Calculated properties

We ran r2SCAN on HSE06 geometries on Rh on Hf's site in monoclinic HfO2 in P21/c (charge -2, spin 1/2, about C1 symmetry, nucleus: O with 2 Hf at 2.00 to 2.09 Å and 1 Rh at 2.12 Å, 2.12 Å from the atom with the most spin) and found that its ¹⁷O quadrupole coupling constant is -3.14 MHz and its Voronoi spin population of the atom is 0.012 electrons.
When an N vacancy with 2 F atoms added near the interface between SiO2 and the polar faces of GaN (1.3 Å into the GaN from interface 1, the Ga face, (0001), of GaN against SiO2) is calculated with hybrid DFT (HSE06) (remark: one site in one model), the total spin magnetisation in charge state 0 is 1 Bohr magnetons and the largest Hirshfeld atomic magnetic moment, on Ga, in charge state 0 is 0.56 Bohr magnetons.
We ran r2SCAN+rVV10 on the removal of one surface atom as CuBr(g) on Cu2O(111) slab with 0.8 HBr per nm² adsorbed on its originally bare surface (1.24 nm² cell) (remark: not checked against measurements; a rebuilt layer, which a real surface needn't reach; an upper bound; its electronic state is in doubt) and found that its lowest removal energy found among the sites, with any ligands supplied by the surface is 3.77 eV.
When Cl-precovered Ru(0001) (5.9 Cl per nm²) with adsorbed SiH3 (1.02 nm² cell) is calculated with rev-vdW-DF2, the shortest adsorbate-to-substrate Si–Ru bond distance is 2.35 Å, the shortest adsorbate-to-substrate H–Ru bond distance is 1.70 Å and the d_max(Si-H) within the adsorbate is 1.81 Å.
When the etch step H2O2(g) → H2O (near the surface, with no covalent bond to it) + O (on the site's neighbour Si and a further Si), with the surface's Si-Si parted (the first reaction of H2O2 near the C-Si back bond of (*Si)2(*SiH)CH; C in place of the reacting Si atom) on H-terminated Si(100)-(2×1) (one H per dimer atom) (1.18 nm² cell) is calculated with r2SCAN+rVV10 (remark: not checked against measurements), the adsorption energy ΔE_ads of the unreacted species (more negative = more strongly bound) is -0.40 eV and the energy change on forming the product from the separated reactants is -5.64 eV.
When one He atom in amorphous-phase Ta3N5 (at one cell's lowest site, centred 2.37 Å from the nearest atom of the undisturbed glass, closest contact He to N 2.45 Å) is calculated with PBE0-D3(BJ) on r2SCAN+rVV10 geometries (remark: not checked against measurements; a learned potential made the glass), the insertion energy (from the gas phase, negative when bound) is 0.19 eV.
We ran hybrid DFT (HSE06) on Cr on Al's site in YAG (Y3Al5O12) in Ia-3d (on the 16a site with 6 O neighbours at a mean 1.92 Å) and found that its Cr–O nearest-neighbour bond length for charge +2 is 1.85 Å, its displacement of Cr from the lattice site in charge state +2 is 0.00 Å, its Cr–O nearest-neighbour bond length for charge +1 is 1.89 Å, its displacement of Cr from the lattice site in charge state +1 is 0.00 Å, its Cr–O nearest-neighbour bond length for charge 0 is 1.98 Å and its displacement of Cr from the lattice site in charge state 0 is 0.00 Å.
When gaseous In(tBu)3 (name: tris(tert-butyl)indium) is calculated with binary-encounter-Bethe (BEB) theory on G0W0 levels//ωB97X-D3(BJ) (remark: not checked against measurements), the position of the maximum in the electron ionisation cross-section is 72 eV.
We ran r2SCAN molecular dynamics on the recoil ejection of Ti from the surface of initially bare TiN(100), with N replaced by O at 11.2 per nm² (kick along the outward normal to the Ti atom, which has 5 Ti-O bonds to the surface and lies 0.88 Å below the highest atom, 0.71 nm² cell at 0 K, one trajectory after a recoil of 5.955 eV) and found that its magnetization integrated over the atomic spheres of the Ti at 10.56 fs is 1.00 Bohr magnetons, its magnetization integrated over the atomic spheres of the Ti at 22.78 fs is 1.53 Bohr magnetons, its magnetization integrated over the atomic spheres of the Ti at 36.54 fs is 1.91 Bohr magnetons, its magnetization integrated over the atomic spheres of the Ti at 49.93 fs is 2.12 Bohr magnetons, its magnetization integrated over the atomic spheres of the Ti at 69.58 fs is 2.29 Bohr magnetons and its magnetization integrated over the atomic spheres of the Ti at 92.04 fs is 2.40 Bohr magnetons.
We ran r2SCAN+rVV10 on rev-vdW-DF2 geometries on an ordered monolayer of the carboxylic acid C9H18O2 (R-COOH → RCOO* + H*, R = octyl, H* on a surface anion) on adsorbate-free β-phase Ga2O3(010) (2.91 molecules per nm², 2 per cell) (remark: not checked against measurements; the uncoated surface has a lower, rebuilt form) and found that its ΔE_rxn per molecule (vs uncoated surface + gas, negative if favourable) is -3.43 eV.
When an In atom (bonded to 6 O; 3.60 Å from the defect) at interstitial H (charge +1; as a hydroxyl; nearest metals In at 2.4 Å, In at 2.4 Å, In at 2.5 Å, In at 2.7 Å and In at 3.5 Å) in In2O3 with an amorphous structure is calculated with DFT (r2SCAN) (remark: not checked against measurements; a learned potential made the glass; the structure isn't a minimum in HSE06; without the cell's charged background, about 0.2 eV higher per unit of positive charge; with the core hole its sign may differ), the initial-state In 1s core-level shift (CLS) from the mean In binding energy in the defect-free film is 0.12 eV and the In 1s binding energy shift in the initial-state approximation, relative to the same atom without the defect is 0.07 eV.
We ran r2SCAN+rVV10 on one Cs atom on free-standing monolayer GaSe with one Se vacancy in the upper face (remark: this method missed its lab check) and found that its −ΔE_ads at the most stable site, relative to the free atom is 2.62 eV, its most favorable site energy measured from bulk cesium is -1.84 eV and its most favorable site energy, adatom on the perfect sheet as reference is -1.29 eV.
When a Si atom (in C5H14OSbSiTe; bonded to 3 C and Te) of the adsorbed product of the step O-Sb(OEt)2* + Te(SiMe3)2 → O-Sb(OEt)(Te(SiMe3))* + SiMe3(OEt) (earlier: Sb(OEt)3 binds at O-H and loses OEt as EtOH) on α-cristobalite SiO2(101) surface with 4.9 single silanol groups per nm² (coverage 0.61 per nm²) is calculated with r2SCAN ΔSCF on r2SCAN+rVV10 geometries (remark: its lab check passed, but had no case like this; the product may have lower forms), the initial-state contribution to the Si 2p3/2 core-level shift relative to the substrate peak is -1.74 eV.
We ran B3LYP-D4/C-PCM on the first transition state in the aqueous cleavage of the Hf-O bond of Hf(OH)3-OY(OH)2(H2O) (a cluster model of doped or mixed HfO2) by H2O2 (keeping its O-O bond) (3 further explicit waters, etchant at 1 mol/L, a path on which the metal first binds the new group; at this point: Hf-O forms and H transfer) and found that its Hf–O_LG distance (LG: leaving group) is 2.128 Å, its magnitude of the unstable-mode frequency is 54 cm-1, its bond-forming Hf–O distance is 3.406 Å and its angle θ between the incipient bond and the bond to the leaving group (LG) is 76 °.
When the aqueous In–P oxidation reaction between H2O2 and the In(OH)2(H2O)–PH2 molecular cluster model of InP (1 further explicit water, etchant at 1 mol/L, multistep oxidation) is calculated with DLPNO-CCSD(T)/CBS//B3LYP-D4 plus ωB97M-V/SMD solvation (remark: this method missed its lab check; the change with temperature is unreliable; the metal has fewer neighbors than in many solids, so may react far more easily than its film; the metal may hold too few waters; ωB97M-V's barriers on metals are below measured ones), the log10 of the reaction rate per bond in 1/s from the Eyring equation at 80 °C with 1 M etchant is -3.0.
When the reaction O-H* + AlMe2Cl → O-AlMe2* + HCl (first ligand exchange) on hydroxylated α-Al2O3(0001) surface bearing 15.3 bridging OH per nm² (1.37 nm² cell) is calculated with HSE06-D3(BJ)//r2SCAN+rVV10 (remark: the saddle may be that of another motion), the calculated thin-slab band gap including surface states at the transition state is 5.06 eV.
We ran DFT (r2SCAN) on interstitial C at the Σ3 (111)[1-10] symmetric tilt grain boundary in CsCl-type NiAl (one solute atom per 0.57 nm²) (remark: not checked against measurements; the fracture surfaces are metastable) and found that its ΔW_sep per solute atom (Rice-Wang), solute at the most stable site of either fracture surface, negative for embrittlement is -0.64 eV, its segregation-induced change in ideal work of fracture per unit area, solute at its most stable site on either fracture surface is -0.18 J/m^2 and its FS segregation energy of the solute from an interstitial site in bulk NiAl, minimum-energy site on either fracture surface (negative = bound) is -1.96 eV.
We ran rev-vdW-DF2//r2SCAN+rVV10 on Si–Co–Si-terminated CoSi2(111) dosed from the pristine state to 16.4 adsorbed Br per nm² (1.10 nm² cell) (remark: a rebuilt layer, which a real surface needn't reach; r2SCAN+rVV10's magnetism here may be an artefact) and found that its vacuum level relative to the Fermi level is 5.14 eV and its shift in work function (ΔΦ) caused by the surface modification is -0.16 eV.
When S-covered Al(100) at a coverage of 6.3 S atoms/nm², starting from the clean surface (1.27 nm² cell) is calculated with r2SCAN+rVV10 (remark: a rebuilt layer, which a real surface needn't reach), the ⟨q_Bader⟩ before modification, surface Al sites taking up 1 added S is 0.00 e, the initial mean bond distance to back-bonded Al neighbors, intact bonds, for surface Al that takes up 1 added S is 2.839 Å and the average backbond length to Al after the modification for surface Al bound to 1 of the added S (intact backbonds only) is 2.974 Å.
We ran rev-vdW-DF2//r2SCAN+rVV10 on the reaction F* + SiMe3* → SiMe3F (ligand's removal by a reducing agent's fragment; following SiMe3F → SiMe3* + F*; the grafted Si is bonded to three Co of the surface) on Co(0001) surface, no adsorbates or surface termination groups (0.84 nm² cell) (remark: not checked against measurements; a lower path may exist; its electronic state is in doubt) and found that its energy barrier of the reverse surface reaction, from adsorbed products is 1.32 eV.
When Hf segregated at the Σ9 (221)[1-10] symmetric tilt grain boundary in fcc Cu (substituting for Cu 0.5 Å from the boundary plane, one solute atom per 0.77 nm²) is calculated with DFT (r2SCAN) (remark: this method missed its lab check), the impurity segregation energy with respect to the substitutional position in bulk Cu (negative = attractive) is 0.15 eV.
We ran r2SCAN+rVV10 on the removal of one surface atom as Ti(g) on TiSi2(C54)(001), rearranged from the bare surface, at 0.6 adsorbed I per nm² (1.57 nm² cell) (remark: not checked against measurements; an upper bound) and found that its lowest removal energy found among the sites, with any ligands supplied by the surface is 6.86 eV.
We ran DFT (r2SCAN) on interfacial diffusion of Ag at the Rh(111)/α-Al2O3(0001) coincidence interface with Al termination (matched at 3:1 surface cells, rotated by 30°, Al2O3 strained by -2.2% and -2.2%) (remark: this method missed its lab check; an idealized interface; the cell's two interfaces act on each other across the thin layer) and found that its Q along [-101] (formation + migration) is 2.04 eV, its Q along [1-21] (formation + migration) is 2.04 eV, its activation energy in the easiest direction minus the bulk value is -1.41 eV and its segregation-corrected activation energy difference, Qgb + E_seg − Q_bulk (easiest direction) is -1.76 eV.
We ran a collision-limit estimate on CCSD(T)//PBE0-D3(BJ) on the gas-phase reaction CrI3 → CrI2 + I (remark: not checked against measurements; a large T1 diagnostic; the program warned about an electronic state) and found that its log10 of the upper limit to the high-pressure-limit rate constant (s⁻¹) at 200 °C is -1.5, its log10 of the upper limit to the high-pressure-limit rate constant (s⁻¹) at 300 °C is 1.7 and its log10 of the upper limit to the high-pressure-limit rate constant (s⁻¹) at 400 °C is 3.9.
We ran ωB97M-V/C-PCM//B3LYP-D4 on the aqueous cleavage of the In-N bond of InCl2(H2O)-NHIn(OH)2(H2O) (a cluster model of InN) by F⁻ (3 further explicit waters, etchant at 1 mol/L, a path on which the metal first binds the new group) (remark: this method missed its lab check; the metal has fewer neighbors than in many solids, so may react far more easily than its film; the metal may hold too few waters; ωB97M-V's barriers on metals are below measured ones; forms with a further bridge, which can be much lower, were left out) and found that its largest free energy barrier at 25 °C measured from the reactants or any preceding minimum is 73.1 kJ/mol and its log10 of the reaction rate per bond in 1/s from the Eyring equation at 25 °C with 1 M etchant is 0.0.
We ran ωB97M-V/C-PCM//B3LYP-D4 on Si(OH)3-OH + OH⁻ in water (Si-O bond cleavage) (6 further explicit waters, etchant at 1 mol/L, associative path) (remark: this method missed its lab check; the change with temperature is unreliable) and found that its log10 of the reaction rate per bond in 1/s from the Eyring equation at 80 °C with 1 M etchant is 4.7.
We ran r2SCAN+rVV10 on a reconstructed hydroxylated tetragonal SrTiO3(001), SrO-terminated, with OH bridging two Sr and lattice OH, after replacing 6.6 OH per nm² by Cl (1.21 nm² cell) (remark: a rebuilt layer, which a real surface needn't reach) and found that its vacuum-level shift ΔE_vac from the unmodified surface, with the slab-interior potential as reference is 2.55 eV.
We ran r2SCAN+rVV10 on AlN (wurtzite, overall cation-site occupancy: Mg 12.5%, Zr 12.5%, adjacent basal planes filled with dopants in turn) (stress-free, Al36Mg6Zr6N48 cell, lowest unconstrained path found for polarization reversal in 48 formula units) (remark: not checked against measurements) and found that its polarisation switching barrier is 70.9 meV per formula unit.
When a C atom (bonded to 3 H and Si; one of 3 alike) of intact adsorbed SiMe3(OH) on bare NiSi (010) substrate (Pnma axes, b < a, c) (coverage 0.89 per nm²) is calculated with RPBE ΔSCF on r2SCAN+rVV10 geometries (remark: its lab check passed, but had no case like this; the thin slab distorts; the surface is metastable, as it has a lower form; the hole is probably overscreened in this small cell), the EB(C 1s) (EF = 0, calibrated to one experimental line) is 284.77 eV.
When an interstitial H atom adjacent to the O vacancy in tetragonal zirconium silicate (ZrSiO4) in I4_1/amd (charge +1, Cs symmetry, local vibrational mode: the 2nd highest of 2, a bend or wag of H across its bond to Si, in a phonon gap) is calculated with PBEsol at r2SCAN's lattice (remark: its lab check passed, but had no case like this; the H fills the vacancy), the harmonic vibrational wavenumber is 704 cm-1.
We ran HISS on a V_As+2H defect near the interface of Al2O3 on GaAs(001) with an As-terminated surface (0.7 Å into the GaAs from interface 1, the upper As-terminated (001) face of GaAs against Al2O3) (remark: one site in one model; includes a wider rearrangement of the stack; the defect moves or rebonds away from this site; not checked against measurements) and found that its EB (positive = exothermic binding) from 2 atomic H, same charge -1 on both sides of the reaction is 5.68 eV, its binding energy of 2 H atoms with respect to free atoms, positive for bound, Fermi level at the middle of the GaAs band gap is 5.68 eV and its binding energy vs. 2 free H atoms (bound if > 0), Fermi energy at the conduction-band minimum of GaAs is 5.68 eV.
When the R3m phase of InGaZnO4 with zirconium impurities occupying 4% of the zinc lattice sites (4.9×10²⁰ per cm³) (crystal with Ga and Zn in separate layers, periodic array of neutral dopants, at the undoped r2SCAN lattice, no spin-orbit coupling) is calculated with TASK on r2SCAN geometries (remark: not checked against measurements), the EF − EC (rigid-band approximation, undoped host at the same electron concentration) is 1.051 eV and the Fermi-level density of states N(EF) for the same number of electrons in rigid host bands is 1.7e+21 per eV per cm³.